Computed values

Task: estimate the r2SCAN+rVV10 result for the reaction Hf(NMe2)4 → C8H23HfN4* + H* (by C-H scission; Hf(NMe2)4 = tetrakis(dimethylamido)hafnium) at a full inhibitor layer of iodoethane (bound by EtI → C2H4* + I* + ½ H2; 2.5 per nm²) on Ru (0001), bare (supercell area of 1.57 nm²).
Answer: r‡(C–H) for the reacting atoms 1.91 angstrom, r‡(H–Ru) for the reacting atoms 1.71 angstrom and r‡(C–Ru) for the reacting atoms 3.12 angstrom